Calculated properties

Within r2SCAN, Hf₄SiC₃ (P6₃/mmc, no. 194) is found to have a formation enthalpy of -1.06 eV/atom. Nb₂Ni (I4/mcm, no. 140) was studied in PBEsol, where its volume equals 15.2 Å^3/atom. LaGa₂Sb (P4/mmm, no. 123) was studied in SevenNet-l3i5 (machine-learned potential), where its volume equals 24.7 Å^3/atom. CdSn₂O₂I₂ (C2/m, no. 12) was studied in r2SCAN+rVV10, where its effective mass of electrons equals 0.37 mₑ. Within HSE06, MnAl₂TiO₆ (R3, no. 146) ((0001) plane strained biaxially by +1%) (remark: not the ground state) is found to have a computed bandgap of 3.38 eV. Within HSE06, Ga₂Al₂NP₃ (Cm, no. 8) ((100) plane strained biaxially by +2%) is found to have a volume of 18.1 Å^3/atom. Within PBEsol, RuCo₂Ni (Cm, no. 8) (external pressure of 4 GPa) is found to have a longest Ru–X distance (X = first-shell neighbor) of 2.529 angstrom and a volumetric strain of -1.614 %. Within PBEsol, MgNb₂C (R3m, no. 160) is found to have an average DOS within approximately ±0.2 eV of the Fermi level of 0.558 states/eV per atom, an average Fermi velocity of 2.582 10⁵ m/s, a polycrystalline shear modulus in the Voigt-Reuss-Hill approximation of 73.32 GPa, a polycrystalline Young's modulus (Hill) of 184.9 GPa, a stiffness matrix element C11 of 253.3 GPa and a stiffness matrix element C12 of 103.5 GPa.